Computed values

With optB88-vdW//rev-vdW-DF2, we obtain for CO-precovered Mo(321) (7.2 CO per nm²) with adsorbed MoCl4 (1.11 nm² cell) (remark: the same calculation in rev-vdW-DF2 missed its lab check on clean surfaces; the layer rearranges into a higher form than its reference, and a lower one may exist) an adsorbate binding energy (negative = attractive) of -3.80 eV.

With RPBE//rev-vdW-DF2, we obtain for the SiF3I adsorbate on the Co/Si-terminated CoSi2(110) facet (remark: the same calculation in rev-vdW-DF2 missed its lab check) an adsorbate binding energy (negative = attractive) of 0.11 eV and an E_form using HF, SiH4, HI and H2 gases as references of -3.87 eV.